formula, space group, case, theory, result
Y2Pd5Si2, P4/mmm, "(001) surface, top layer a half layer of Y, then Si", DFT (r2SCAN), surface energy per unit area 1.72 J/m2
Zr4CuP, P4/mcc, "(101) surface, ending in 2 Zr over CuP", DFT (r2SCAN), "Zr surface-atom displacement along the outward normal, referenced to the slab center -0.17 angstrom"
LiGeTaO5, C2/c, "(001) surface, top layer a half layer of LiGeO, then O, from the bulk band edges", DFT (r2SCAN), CBM depth below vacuum 3.37 eV
Zr5Pt0.75Sb2.25, P63/mcm, configurationally random alloy, DFT (r2SCAN), average Zr–Pt nearest-neighbor distance 2.93 angstrom; average Zr–Sb nearest-neighbor distance 3.00 angstrom; average Pt–Pt nearest-neighbor distance 3.15 angstrom; average Pt–Sb nearest-neighbor distance 3.46 angstrom; average Sb–Sb nearest-neighbor distance 3.47 angstrom